When a Zn atom (bonded to 4 O; 3.76 Å from the defect) at an O vacancy holding one H (charge +1; as H on metal; the missing O was bonded to 4 Zn; nearest metals Zn at 1.9 Å, Zn at 1.9 Å, Zn at 2.1 Å, Zn at 2.6 Å and Zn at 3.2 Å) in amorphous oxide of In and Zn in the atomic ratio 1:5 is calculated with LAK on r2SCAN geometries (remark: such values missed their lab check; a learned potential made the glass), the ⁶⁷Zn quadrupole coupling C_Q (eQV_zz/h) is 10.2 MHz.
When a Zn atom (bonded to 4 O at 1.87 to 2.09 Å) (the lower in coupling of 2 such) in amorphous oxide of Ga and Zn in the atomic ratio 1:2 (defect-free, quenched sample 3) is calculated with HSE06 on r2SCAN geometries (remark: such values missed their lab check; a learned potential made the glass; the sign means little, as η is near 1), the ⁶⁷Zn quadrupole coupling C_Q (eQV_zz/h) is 21.5 MHz.
We ran r2SCAN on a Zn atom (neighbours O at 1.90, 1.94, 1.98 and 2.11 Å; nearest metal Zn at 2.92 Å; 2.33 Å from the defect) at interstitial H (charge +1; as a hydroxyl; nearest metals Zn at 2.3 Å, Zn at 2.4 Å, Zn at 2.4 Å, Ga at 2.6 Å and Zn at 3.1 Å) in amorphous oxide of Ga and Zn in the atomic ratio 1:5 (remark: such values missed their lab check; a learned potential made the glass; includes a lasting rearrangement of the glass) and found that its ⁶⁷Zn quadrupole coupling C_Q (eQV_zz/h) is 21.7 MHz and its quadrupolar asymmetry parameter η<sub>Q</sub> is 0.76.
When a Zn atom (bonded to 4 O; 2.74 Å from the defect) at an O vacancy holding one H (charge -1; as H on metal; the missing O was bonded to 2 In and 2 Zn; nearest metals Zn at 1.9 Å, In at 2.1 Å, In at 2.3 Å, Zn at 2.7 Å and Zn at 3.2 Å) in amorphous In-Zn oxide (In:Zn = 1:2) is calculated with LAK on r2SCAN geometries (remark: such values missed their lab check; a learned potential made the glass; it may ionize in a larger cell; metals trap two of the electrons, and in HSE06 such forms are almost never as stable as charge +1), the ⁶⁷Zn quadrupole coupling C_Q (eQV_zz/h) is 23.6 MHz.
When a Zn atom (bonded to 5 O; 2.96 Å from the defect) at interstitial H (charge -1; as a hydroxyl; nearest metals Zn at 2.4 Å, Zn at 2.5 Å, Ga at 2.6 Å, Ga at 2.8 Å and Zn at 3.0 Å) in amorphous oxide of Ga and Zn in the atomic ratio 1:1 is calculated with r2SCAN (remark: such values missed their lab check; a learned potential made the glass; metals trap two of the electrons; includes a lasting rearrangement of the glass; the sign means little, as η is near 1), the ⁶⁷Zn quadrupole coupling C_Q (eQV_zz/h) is -17.2 MHz and the quadrupolar asymmetry parameter η<sub>Q</sub> is 0.92.
We ran LAK on r2SCAN geometries on a Zn atom (bonded to 5 O; to 4 O without the defect; 3.45 Å from the defect) at an O vacancy with one H 4.6 Å away (charge -1; as H on metal; the missing O was bonded to 3 In and 1 Zn; the metals nearest to the vacant site are In at 1.7 Å, In at 2.3 Å, In at 2.5 Å, In at 2.5 Å and Zn at 3.5 Å) in amorphous oxide of In and Zn in the atomic ratio 1:1 (remark: such values missed their lab check; a learned potential made the glass; it may ionize in a larger cell; metals trap two of the electrons, and in HSE06 such forms are almost never as stable as charge +1) and found that its ⁶⁷Zn quadrupole coupling C_Q (eQV_zz/h) is -8.7 MHz.
When a Zn atom (bonded to 4 O; 2.51 Å from the defect) at interstitial H (charge -1; as a hydroxyl; nearest metals Ga at 2.4 Å, Zn at 2.5 Å, Zn at 2.6 Å, Zn at 2.6 Å and Ga at 2.7 Å) in amorphous oxide of Ga and Zn in the atomic ratio 2:1 is calculated with r2SCAN (remark: such values missed their lab check; a learned potential made the glass; metals trap two of the electrons; includes a lasting rearrangement of the glass), the ⁶⁷Zn quadrupole coupling C_Q (eQV_zz/h) is 23.7 MHz and the quadrupolar asymmetry parameter η<sub>Q</sub> is 0.69.
We ran HSE06 on r2SCAN geometries on a Zn atom (bonded to 4 O; 3.42 Å from the defect) at an O vacancy holding two H (charge +2; as one H on metal and a hydroxyl; the missing O was bonded to 4 In; nearest metals In at 2.2 Å, In at 2.2 Å, In at 2.5 Å, Zn at 3.0 Å and In at 3.1 Å) in amorphous In-Ga-Zn oxide (In:Ga:Zn = 2:1:3) (remark: such values missed their lab check; a learned potential made the glass; includes a lasting rearrangement of the glass) and found that its ⁶⁷Zn quadrupole coupling C_Q (eQV_zz/h) is 34.9 MHz.